## Si(100)-(2×1) with two H atoms per dimer, one at each end, Cl atom (bonded to Si of the surface; one of 2 alike) of reacted Cl2 (split into 2 × Cl (on Si)), coverage 0.85 per nm²
r²SCAN ΔSCF on r²SCAN+rVV10 geometries results
remark: other products may be lower
Cl 2p3/2 core-electron binding energy (CEBE) from the adsorbate-free substrate's vacuum level on a scale anchored to one measured line: 203.91 eV

## O_i near the a-SiO2/a-InGaZnO4 interface, 6.2 Å into the amorphous InGaZnO4 from interface 2, bonded to 1 In + 1 O + 1 Zn at charge +2, bonded to 2 Ga + 1 In + 1 Zn at charge -2
TASK results
remark: one site in one model; includes a wider rearrangement of the stack; the defect moves or rebonds away from this site; not converged with the cell's size; its depth differs with its charge; the same calculation in HSE06 missed its lab check
Hubbard U of the defect level, U_eff, with q = -1 as the middle charge state: -0.36 eV

## the aqueous cleavage of the Ge-N bond of Ge(OH)3-NH2 (a cluster model of the oxidised surface of a nitride of Ge) by H3PO4, 3 further explicit waters, etchant at 1 mol/L, associative path
PBE0-D3(BJ)/SMD//B3LYP-D4 results
remark: this method missed its lab check
ΔG of the reactant complex vs. separated reactants (25 °C): -14.7 kJ/mol
Gibbs free energy of the first transition state (Ge-O bond formation) relative to the separated reactants at 25 °C: -0.5 kJ/mol
ΔGIM relative to the sum of the isolated reactants (adduct intermediate, T = 25 °C): -40.6 kJ/mol
G_rel(TS2) at 25 °C (Ge–N bond rupture, isolated reactants = 0): 1.2 kJ/mol
product-complex free energy at 25 °C, referenced to the free reactants: -51.2 kJ/mol

## F-covered GaN(10-10) at a coverage of 18.3 F atoms/nm², starting from the clean surface, removal of one surface atom as GaF3(g), 0.99 nm² cell
RPBE//r²SCAN+rVV10 results
remark: not checked against measurements; a rebuilt layer, which a real surface needn't reach; an upper bound
ΔE_removal at the most favorable site found, with any ligands drawn from the surface: 1.24 eV

## N vacancy near the interface of Si3N4 deposited on the polar faces of GaN, 4.0 Å into the amorphous Si3N4 from interface 2, the N face, (000-1), of GaN against Si3N4, at a site bonded to 3 Si
TASK results
remark: one site in one model; the same calculation in HSE06 missed its lab check
Hubbard U of the defect level, U_eff, with q = +1 as the middle charge state: 2.65 eV

## Lu-substituted wurtzite AlN (25% cation-site substitution), stress-free, one quasi-random Al36Lu12N48 cell
LDA results
static relative permittivity εr normal to c at constant strain: 9.32
static dielectric constant parallel to c at constant strain, ε∥^S: 11.91

## an antiparallel bilayer of HfSe2 sliding from AbC AcB to AbC BaC stacking, at -2% biaxial strain, sites lettered from the bottom, anions in capitals
rev-vdW-DF2 results
remark: not checked against measurements; rough, as the gap is nearly or fully closed
change in the electrostatic potential offset (upper vacuum plateau minus lower): -188.5 mV
switchable out-of-plane polarization P_2D (half the absolute change in dipole per area): 0.834 pC/m

## Sb-for-Ga substitution in a freestanding monolayer of GaSe
rev-vdW-DF2 results
remark: not checked against measurements
formation energy in the 0 charge state from solid Sb and solid Ga: 2.21 eV